Task: estimate the r2SCAN+rVV10 result for lanthanum-doped Hf₀.₅Zr₀.₅O₂, monoclinic P21/c polymorph, 6.25% cation-site substitution, 1.56% of O sites vacant as compensation (in-plane cell vectors of the polar phase's (111) plane scaled by -3% biaxial strain, own orientation of lowest energy, one special quasi-random Hf₁₅Zr₁₅La₂O₆₃ cell).
Answer: mean Bader charge of La 2.13 e, mean Bader charge of Hf 2.71 e, mean Bader charge of Zr 2.67 e and mean Bader charge of O -1.35 e